Simulation summary

- F adatom on free-standing monolayer SnO: r2SCAN+rVV10 (remark: not checked against measurements) binding energy of the free neutral atom to the sheet (positive if bound) 3.20 eV
- Se_i within the layer of freestanding monolayer WSe2 (2H phase) under a biaxial tensile strain of 2%: r2SCAN+rVV10 (remark: the same atoms are lower as another defect; not checked against measurements) binding energy of the free neutral atom to the sheet (positive if bound) -2.26 eV
- an adatom of Ag on free-standing monolayer 2H-WS2: rev-vdW-DF2 (remark: not checked against measurements) binding energy of the free neutral atom to the sheet (positive if bound) 0.58 eV
- isolated hafnium adatom on an unsupported 2H-MoS2 monolayer: HSE06 (remark: the same atoms are lower as another defect; not checked against measurements) binding energy of the free neutral atom to the sheet (positive if bound) 2.38 eV
- Pd_ad on free-standing monolayer PdS2 (pentagonal): r2SCAN+rVV10 (remark: not checked against measurements) binding energy of the free neutral atom to the sheet (positive if bound) 2.72 eV
- single Sb adatom on a freestanding 1T-HfSe2 monolayer: HSE06 (remark: not checked against measurements) binding energy of the free neutral atom to the sheet (positive if bound) 0.28 eV
- S adsorbed on a freestanding phosphorene monolayer: r2SCAN+rVV10 (remark: not checked against measurements) binding energy of the free neutral atom to the sheet (positive if bound) 3.08 eV
- an adatom of Ni on free-standing monolayer GaS: r2SCAN+rVV10 (remark: not checked against measurements) binding energy of the free neutral atom to the sheet (positive if bound) 2.93 eV
- Li interstitial within a freestanding 2H-MoSe2 monolayer: rev-vdW-DF2 (remark: the same atoms are lower as another defect; not checked against measurements) binding energy of the free neutral atom to the sheet (positive if bound) -1.45 eV
- an adatom of Ti on free-standing monolayer 1T-SnSe2: rev-vdW-DF2 (remark: depends on the cell's size; the same atoms are lower as another defect; not checked against measurements) binding energy of the free neutral atom to the sheet (positive if bound) 6.66 eV
- C adatom on free-standing monolayer InSe: rev-vdW-DF2 (remark: the same atoms are lower as another defect; not checked against measurements) binding energy of the free neutral atom to the sheet (positive if bound) 2.64 eV
- adatom of O on free-standing monolayer ZrNCl (β): HSE06 (remark: the same atoms are lower as another defect; not checked against measurements) binding energy of the free neutral atom to the sheet (positive if bound) 1.19 eV
- isolated titanium adatom on an unsupported 2H-MoTe2 monolayer: r2SCAN+rVV10 (remark: the same atoms are lower as another defect; not checked against measurements) binding energy of the free neutral atom to the sheet (positive if bound) 1.85 eV
- single Se adatom on a freestanding 1T-PtSe2 monolayer: rev-vdW-DF2 (remark: depends on the cell's size; not checked against measurements) binding energy of the free neutral atom to the sheet (positive if bound) 2.18 eV
- Sn adatom defect in free-standing monolayer h-BN: rev-vdW-DF2 (remark: not checked against measurements) binding energy of the free neutral atom to the sheet (positive if bound) 0.52 eV
- an adatom of Cl on free-standing monolayer GeS (puckered): r2SCAN+rVV10 (remark: not checked against measurements) binding energy of the free neutral atom to the sheet (positive if bound) 2.12 eV